{"formula": "rhombohedral BaCuGeNi", "sg": "R3m", "xc": "DFT (r2SCAN)", "ε_2^inter(0.5 eV)": 26, "ε_2^inter(0.75 eV)": 34, "ε_2^inter(1 eV)": 25, "ε_2^inter(1.25 eV)": 19, "ε_2^inter(1.5 eV)": 16, "ε_2^inter(2 eV)": 11}
{"formula": "Hf4Pd2In5", "sg": "P2/m", "xc": "DFT (r2SCAN)", "ε_2^inter(0.5 eV)": 70, "ε_2^inter(0.75 eV)": 43, "ε_2^inter(1 eV)": 34, "ε_2^inter(1.25 eV)": 29, "ε_2^inter(1.5 eV)": 30, "ε_2^inter(2 eV)": 23}
{"formula": "Y3ZnC3", "sg": "Pmma", "xc": "r2SCAN+rVV10", "ε_2^inter(0.5 eV)": 29, "ε_2^inter(0.75 eV)": 24, "ε_2^inter(1 eV)": 17, "ε_2^inter(1.25 eV)": 16, "ε_2^inter(1.5 eV)": 13, "ε_2^inter(2 eV)": 8.9}
{"formula": "YNiBi2", "sg": "P4/nmm", "xc": "DFT (r2SCAN)", "ε_2^inter(3 eV)": 10, "ε_2^inter(5 eV)": 9.5}
{"formula": "orthorhombic RhTh", "sg": "Cmcm", "xc": "DFT (r2SCAN)", "ε_2^inter(0.5 eV)": 32, "ε_2^inter(0.75 eV)": 19, "ε_2^inter(1 eV)": 21, "ε_2^inter(1.25 eV)": 24, "ε_2^inter(1.5 eV)": 23, "ε_2^inter(2 eV)": 24}
{"formula": "orthorhombic Al5Ge5V2", "sg": "Cmcm", "xc": "DFT (r2SCAN)", "ε_2^inter(0.5 eV)": 57, "ε_2^inter(0.75 eV)": 38, "ε_2^inter(1 eV)": 36, "ε_2^inter(1.25 eV)": 31, "ε_2^inter(1.5 eV)": 26, "ε_2^inter(2 eV)": 28}
{"formula": "tetragonal AlZnZr4", "sg": "I422", "xc": "DFT (r2SCAN)", "ε_2^inter(3 eV)": 12, "ε_2^inter(5 eV)": 7.7}
{"formula": "ZrNiPdGa", "sg": "F-43m", "xc": "DFT (r2SCAN)", "ε_2^inter(0.5 eV)": 45, "ε_2^inter(0.75 eV)": 50, "ε_2^inter(1 eV)": 32, "ε_2^inter(1.25 eV)": 15, "ε_2^inter(1.5 eV)": 11, "ε_2^inter(2 eV)": 16}
{"formula": "cubic CCo3Mn", "sg": "Pm-3m", "xc": "DFT (r2SCAN)", "ε_2^inter(3 eV)": 15, "ε_2^inter(5 eV)": 7.2}
{"formula": "trigonal CuNi3Si2Sr2", "sg": "P3m1", "xc": "DFT (r2SCAN)", "ε_2^inter(3 eV)": 6.4, "ε_2^inter(5 eV)": 4.3}
{"formula": "Y3Ag4Al4", "sg": "Immm", "xc": "DFT (r2SCAN)", "ε_2^inter(0.5 eV)": 78, "ε_2^inter(0.75 eV)": 41, "ε_2^inter(1 eV)": 31, "ε_2^inter(1.25 eV)": 24, "ε_2^inter(1.5 eV)": 18, "ε_2^inter(2 eV)": 10}
{"formula": "orthorhombic Ag2Ga4Mg", "sg": "Imm2", "xc": "DFT (r2SCAN)", "ε_2^inter(0.5 eV)": 146, "ε_2^inter(0.75 eV)": 55, "ε_2^inter(1 eV)": 31, "ε_2^inter(1.25 eV)": 23, "ε_2^inter(1.5 eV)": 19, "ε_2^inter(2 eV)": 16}
{"formula": "CrPt6Al", "sg": "P4/mmm", "xc": "DFT (r2SCAN)", "ε_2^inter(0.5 eV)": 63, "ε_2^inter(0.75 eV)": 50, "ε_2^inter(1 eV)": 40, "ε_2^inter(1.25 eV)": 36, "ε_2^inter(1.5 eV)": 30, "ε_2^inter(2 eV)": 29}
{"formula": "tetragonal CuFe3Hf4", "sg": "P4/mmm", "xc": "DFT (r2SCAN)", "ε_2^inter(3 eV)": 17, "ε_2^inter(5 eV)": 11}
{"formula": "monoclinic Al5Mg2Rh3", "sg": "C2/c", "xc": "DFT (r2SCAN)", "ε_2^inter(0.5 eV)": 85, "ε_2^inter(0.75 eV)": 55, "ε_2^inter(1 eV)": 37, "ε_2^inter(1.25 eV)": 28, "ε_2^inter(1.5 eV)": 22, "ε_2^inter(2 eV)": 18}
{"formula": "monoclinic IrPd6Ta2", "sg": "C2/m", "xc": "DFT (r2SCAN)", "ε_2^inter(3 eV)": 22, "ε_2^inter(5 eV)": 9.1}